{"compound": "monoclinic TiSi4C5", "space_group": "No. 8", "system": "P atom occupying a Si lattice site (PSi) (site 4 of 4), 1 in every 12 substituted", "method": "DFT (r2SCAN)", "lattice constant a [Å]": 10.41, "lattice constant b [Å]": 3.105, "lattice constant c [Å]": 7.688, "mean distance from the doped site to its 4 nearest neighbours [Å]": 1.813, "change in volume per atom [%]": -0.694}
{"compound": "rhombohedral GeAs2Te4", "space_group": "No. 166", "system": "2D sheet, 1-layer slab", "method": "DFT (r2SCAN)", "mean electron effective mass [electron masses]": 0.06}
{"compound": "CoPtNi2", "space_group": "I-4m2", "system": "(100) surface, 3.6 Å film", "method": "DFT (r2SCAN)", "work function [eV]": 5.0}
{"compound": "rhombohedral HfSnS2(11-20)", "space_group": "No. 166", "system": "13.9 Å slab", "method": "r2SCAN+SOC", "remark": "doubtful: it includes the strain energy of another functional's geometry", "surface energy [J/m²]": 0.7}
{"compound": "trigonal ScCo2ZnGe2(11-20)", "space_group": "No. 164", "system": "4.0 Å slab", "method": "MACE-MPA-0 (machine-learned potential)", "surface energy [J/m²]": 1.3}
{"compound": "Ti2NbSb", "system": "(110) slab, around 10 Å in thickness, indices relative to the ordered structure's axes, outermost Sb exchanged for P", "method": "HSEsol", "work function [eV]": 4.1}
{"compound": "monoclinic SbTeI", "space_group": "No. 12", "system": "neutral Te antisite on the Sb site (TeSb), 36-atom host supercell, chemical potentials taken from the elemental phases", "method": "SevenNet-l3i5+D3(BJ) (machine-learned potential)", "formation energy [eV]": 0.6}
{"compound": "CoCu3Al6", "space_group": "P3m1", "system": "Hg substituting for Al (site 6 of 6), 1 in 18", "method": "r2SCAN+rVV10", "remark": "doubtful", "substitution energy [eV]": 1.0}
{"compound": "trigonal Cs2Sb2Al2O7", "space_group": "No. 164", "method": "DFT (LDA)", "volume [Å³ per atom]": 18}
{"compound": "orthorhombic Sc4SeS3", "space_group": "No. 65", "system": "P atom occupying a S lattice site (PS) (site 1 of 2), 1 in every 12 substituted", "method": "SOGGA", "remark": "doubtful: it includes the strain energy of another functional's geometry", "substitution energy [eV]": 0.6}
{"compound": "monoclinic PdZn3", "space_group": "No. 12", "system": "neutral Pd vacancy (VPd), supercell of 32 atoms", "method": "WC", "density of states within about 0.4 eV of the Fermi level [states/eV per atom]": 0.292}
{"compound": "tetragonal FeCoNi4S8", "space_group": "No. 119", "system": "N atom occupying a S lattice site (NS) (next to 1 Co and 3 Ni), 1 in every 16 substituted", "method": "hybrid DFT (HSE06)", "density of states within about 0.4 eV of the Fermi level [states/eV per atom]": 0.301}
{"compound": "tetragonal SrCuO2", "system": "F atom occupying an O lattice site (FO), 1 in every 16 substituted", "method": "r2SCAN+rVV10", "substitution energy [eV]": -1.7}
{"compound": "cubic RuAl12", "space_group": "No. 204", "method": "DFT (r2SCAN)", "formation energy [eV per atom]": -0.2}
{"compound": "CaAuSb", "space_group": "P63mc", "system": "(10-10) surface, 12.1 Å film", "method": "SG4", "remark": "doubtful: it includes the strain energy of another functional's geometry", "surface energy [J/m²]": 0.9}
{"compound": "Pd3Te2Se2", "space_group": "Cm", "method": "SCAN+rVV10", "remark": "doubtful: it includes the strain energy of another functional's geometry", "energy of mixing from Pd3Te4 and Pd3Se4 in the R-3m structure [meV/atom]": 0.437}